Computed values

PbZnSeTe (Pmm2) | PET-OMat-S+D3(BJ) (machine-learned potential) (remark: without LO-TO splitting) | highest Γ-point phonon frequency: 206 cm⁻¹
rock salt NaF (Fm-3m), -0.75% (111) biaxial strain | PBEsol | strain energy: 0.412 meV per atom | mean biaxial stress (tension positive): -0.719 GPa
Pb₂HfTiO₆ (P4mm), -1.5% (001) biaxial strain | LDA | lattice parameter a: 5.503 angstrom | length of lattice vector c: 4.225 angstrom | mass density: 9.562 g/cc | average nearest-neighbor distance: 2.019 angstrom | min. O–1NN distance: 1.765 angstrom | maximum distance from O to its first-shell neighbors: 2.254 angstrom
ScInN₂ (P3m1), (0001) plane strained biaxially by +3.6%, remaining dimensions unchanged | HSE06 | calculated Eg (direct): 2.034 eV
EuCuP (P6₃/mmc) | PBE | magnetization M: 2.34 μB per atom
GaSb (P63/mmc) | PBEsol | mean atomic volume: 23.2 Å3/atom
K4ZnPAs (R3m) | LDA (remark: doubtful) | orientationally averaged effective hole mass (harmonic average): 2.296 m₀
HfSn2GeO8 (Imm2) | HSE06 | calculated Eg (direct): 3.116 eV